OH-terminated amorphous InGaZnO4 (6.9 OH/nm²), reaction O-Hf(NMe2)3* + H2O → O-Hf(NMe2)2(OH)* + HNMe2 (co-reactant's ligand exchange; following O-H* + Hf(NMe2)4 → O-Hf(NMe2)3* + HNMe2; the grafted Hf is bonded to one O and one OH of the surface), 1.16 nm² surface cell / rev-vdW-DF2//r2SCAN+rVV10 (remark: not checked against measurements; one patch of a glass that a learned potential made) / adsorption energy before reaction (negative if bound) -1.07 eV / reaction energy ΔE, separated reactants → separated products, at the most favorable site found -1.03 eV